Simulation summary

SrBi (#12) / r2SCAN+rVV10 / Sr 4d contribution to N(EF) in states per eV per Sr atom: 0.12 / Bi 6s contribution to N(EF) in states per eV per Bi atom: 0.015 / Bi 6p contribution to N(EF) in states per eV per Bi atom: 0.26
Au8In3Ga2 (C2/m) / DFT-r2SCAN / Au 5d contribution to N(EF) in states per eV per Au atom: 0.084 / In 5s contribution to N(EF) in states per eV per In atom: 0.14 / In 5p contribution to N(EF) in states per eV per In atom: 0.32 / Ga 4s contribution to N(EF) in states per eV per Ga atom: 0.12 / Ga 4p contribution to N(EF) in states per eV per Ga atom: 0.35